Ag1 Au8 Ba4 Cu1 Sb6 (No. 121)
functional: PBEsol
formation energy: -0.58 eV per atom

Pt4Au (I4/m)
functional: optPBE-vdW
density of states within about 0.2 eV of the Fermi level: 1.434 states/eV per atom

Ag4Hg2Sn2Se7S (Pm)
functional: SevenNet-0 (machine-learned potential)
shear modulus (Hill average): 8.32 GPa
Young's modulus (Hill average): 23.36 GPa
highest zone-centre vibration of the computed cell: 289.4 cm⁻¹
energy of mixing from Ag2HgSnSe4 and Ag2HgSnS4 in the Pmn21 structure: 0.270 meV/atom
Poisson's ratio (Hill average): 0.403
longitudinal speed of sound in a polycrystal: 2.927 km/s

Ta2Mo2S3Se5 (P3m1), neutral Se vacancy (site 1 of 5), 48-atom cell
functional: HISS
density of states within about 0.4 eV of the Fermi level: 0.314 states/eV per atom

I2 S2 Zr1, bromine atom occupying an iodine lattice site (Br_I) in a sheet, substituted fraction x = 1/12
functional: PBEsol
electron affinity: 4.61 eV

Ba2MgCd (P4/mmm)
functional: PBEsol
formation energy: -0.18 eV per atom

Sc4SbS3 (P63/mmc)
functional: HSE06
density of states within about 0.4 eV of the Fermi level: 0.396 states/eV per atom

Gd1 Mg3 (No. 225), neutral magnesium-on-gadolinium antisite defect (Mg_Gd), Mg-rich environment, 32 atoms per supercell
functional: MS0
remark: not the ground state; doubtful: it includes the strain energy of another functional's geometry
formation energy: -0.04 eV

Cd2 Se3 Te1 Zn2 (No. 6), phosphorus atom occupying a selenium lattice site (P_Se) (site 5 of 6), substituted fraction x = 1/12
functional: r²SCAN
lattice constant a: 7.290 Å
lattice constant b: 4.212 Å
lattice constant c: 13.99 Å
mean distance from the doped site to its 4 nearest neighbours: 2.463 Å
change in volume per atom: -1.050 %

La3 O6 Y1 (No. 148), titanium atom occupying an yttrium lattice site (Ti_Y) (site 1 of 2), substituted fraction x = 1/4
functional: r²SCAN
net spin moment of the cell: 1 μB
largest spin moment on one atom: 0.671 μB

ScRh6Ga5 (C2/m), neutral Rh vacancy (next to 7 Ga, 6 Rh and 1 Sc), 36-atom cell
functional: HSE06
density of states within about 0.4 eV of the Fermi level: 0.224 states/eV per atom

Cu1 In2 Ni1 Pd1 (No. 156), (11-20) slab, d_slab = 8.6 Å
functional: PBEsol
remark: doubtful
density of states within about 0.2 eV of the Fermi level: 0.572 states/eV per atom

AlB2-type magnesium diboride (No. 191), cobalt atom occupying a magnesium lattice site (Co_Mg), substituted fraction x = 1/8
functional: HSE06
density of states within about 0.4 eV of the Fermi level: 0.168 states/eV per atom

Fe3 Si4 (No. 12)
functional: r²SCAN+rVV10
net magnetic moment: 0.74 μB per atom

Ba1 O6 Pb1 Ru2 (No. 156)
functional: r²SCAN
remark: doubtful: the cell and its end members may not have kept one structure
energy of mixing from BaRuO3 and PbRuO3 in the P63mc structure: 8.306 meV/atom

V3Ru3Ga2 (R3m), (11-20) surface, 8.4 Å film
functional: HSE06
theoretical band gap: 0.00 eV

Al3 In2 P5 (No. 5), (100) slab, d_slab = 8.9 Å
functional: HSE06
theoretical band gap: 1.55 eV

Al5 P4 Sb1 (No. 82)
functional: SevenNet-0 (machine-learned potential)
remark: without LO-TO splitting
highest zone-center phonon frequency: 404 cm⁻¹

Ni1 Ru1 Si3 W1 (No. 160), (11-20) slab, d_slab = 7.8 Å
functional: PBEsol
work function: 4.83 eV

As1 B4 P1 Sb2 (No. 160)
functional: PBEsol
hole mass (harmonic mean over directions): 0.236 m_e

Cu2 Na2 S4 Zr1 (No. 12), (010) slab, d_slab = 3.7 Å
functional: AM05
ionization potential: 4.95 eV

F6 Na1 Rh1 Sr1 (No. 149), neutral fluorine vacancy (V_F), periodic cell with 27 atoms
functional: PBEsol
net spin moment of the cell: 1 μB
largest spin moment on one atom: 0.602 μB

Ge1 Hf4 Sn1 (No. 124)
functional: PBEsol
bulk modulus: 132 GPa

Hf2 Ir2 La1 (No. 139), (100) slab, d_slab = 4.5 Å
functional: HSE06
remark: doubtful: it includes the strain energy of another functional's geometry
surface energy: 1.57 J/m²